Cl at the (11-22)[1-100] symmetric tilt grain boundary in hcp Ru (substituting for Ru, 4.23 solute atoms per nm²) was studied in PBEsol + Landauer transport (remark: the same calculation in r2SCAN missed its lab check on pure metals' clean boundaries; may not be converged), where its specific resistance added to the clean boundary's equals 0.272 fΩ m², its specific resistance equals 0.666 fΩ m², its mean electron reflection probability equals 52.6 % and its Landauer conductance per area equals 0.7902 ×10¹⁵ S/m². Within ωB97M-V with measured sublimation enthalpies, the reaction MoH2Cp2(g) → Mo(s) + 5 C2H2(g) + H2(g) (remark: this method missed its lab check) is found to have a reaction enthalpy at 298 K of 9.13 eV. a substrate-free HfO$_{2}$ film 8 cation layers thick, cut parallel to the (112) plane of the tetragonal P42/nmc crystal (indexed on a 3.6 × 3.6 × 5.2 Å cell, with 1 × (O added as a peroxide) on each face per 36 Å² cell) was studied in r²SCAN+rVV10 (remark: the same calculation in HSE06 missed its lab check; the k-mesh can miss a band edge), where its ionisation energy (from the bulk band edge, face with the higher vacuum level) equals 8.62 eV and its ionisation energy (from the bulk band edge, face with the lower vacuum level) equals 7.55 eV. Within rev-vdW-DF2//r²SCAN+rVV10, the reaction O-H* + Ge2H6 → O-GeH2(GeH3)* + H2 on model SiOCH: methylated a-SiO$_{2}$, 2.8 Si-CH$_{3}$ nm⁻², 1.4 OH nm⁻² (1.45 nm² cell) (remark: r2SCAN+rVV10 missed its lab check on barriers; one patch of a glass that a learned potential made; the slab may have a lower form) is found to have an activation barrier (from the adsorbed state) of 1.91 eV and a transition-state energy (relative to the separated reactants) of 1.49 eV. Within r2SCAN, an O atom (of a hydroxyl; neighbours Zn at 2.01 Å (which has 4 O), Ga at 2.04 Å (5 O), Zn at 2.23 Å (5 O); H at 0.987 Å; 0.99 Å from the defect) at interstitial H (charge +1; as a hydroxyl; nearest metals In at 2.5 Å, Zn at 2.5 Å, Zn at 2.5 Å, Ga at 2.7 Å and Ga at 3.0 Å) in non-crystalline In–Ga–Zn oxide with [In]:[Ga]:[Zn] = 3:1:2 (remark: such values missed their lab check; a learned potential made the glass) is found to have a quadrupole coupling C_Q of ¹⁷O of -4.90 MHz and a field-gradient asymmetry η of 0.68. The point defect Nb$_{Si}$ in 3C-silicon carbide (in the growth that favours it most, with chemical potentials relative to the elements of -1.28 eV for Nb and -0.59 eV for Si) was studied in r²SCAN with HSE06 band edges (remark: not checked against measurements), where its formation energy with Fermi level at valence band top (charge +1) equals 1.77 eV and its formation energy with Fermi level in mid gap equals 2.88 eV. Within r²SCAN+rVV10, one Bi atom on free-standing monolayer 1H-WS2 with one S vacancy in the upper face (where it lands from below) (remark: this method missed its lab check) is found to have a height above the sheet's mid-plane of -4.71 Å. Within PBEsol ΔSCF on r²SCAN+rVV10 geometries, a surface Ti atom (bonded to 2 H and 7 Si; level with the adsorbate-free surface's top heavy atom) beside intact adsorbed trisilylamine on bare, unpassivated (001) surface of the C54 polymorph of TiSi$_{2}$ (coverage 0.64 per nm²) (remark: its lab check passed, but had no case like this; the thin slab distorts; the surface is metastable, as it has a lower form; at best metastable, as a reacted form is lower; a bond of the surface opens) is found to have a core-level Ti 2p3/2 binding-energy shift (relative to the substrate's own line) of 0.56 eV. W substitution for Si at the (112)[1$\bar{1}$0] symmetric tilt GB in C11b-type MoSi$_{2}$ (one solute atom per 0.82 nm²) was studied in RPBE (remark: not checked against measurements; the solute relaxes over 1 Å off that site), where its segregation energy from a substitutional site in bulk MoSi2 (negative if bound) (most stable site) equals -2.36 eV. Within PBE0-D3(BJ)/SMD//B3LYP-D4 with 12 explicit outer waters, the aqueous equilibrium [Zn(H2O)6]²⁺ + C6H4N3⁻ ⇌ [Zn(C6H4N3)(H2O)5]⁺ + H2O (ligand, in any protonation state: benzotriazole) (remark: the same calculation in ωB97M-V/SMD missed its lab check; the method's mean absolute error on like measurements is 2.2 log units) is found to have a log10 of the binding constant at 25 °C of 4.1. MoO2Cl2 adsorbed on a full inhibitor layer of (dimethylamino)trimethylsilane (bound by SiMe3(NMe2) + H* → SiC3H9* + C2H7N; 2.7 per nm²) on a-Al$_{2}$O$_{3}$ (7.2 OH/nm²) (1.11 nm² cell, gas at 10 Pa) was studied in transition-state theory on ωB97M-V//r²SCAN+rVV10 (remark: not checked against measurements; one patch of a glass that a learned potential made; the slab has a lower form; with estimated vibrations), where its log10 of the equilibrium fractional coverage by the intact molecule, ignoring reactions (400 °C) equals -8.2. Within ωB97M-V//PBE0-D3(BJ), gaseous In(C5Me5) is found to have a ground-state spin multiplicity of 1.